We ran r²SCAN on Ba2GeS4 (Pnma) and found that its electronic permittivity is 4.93.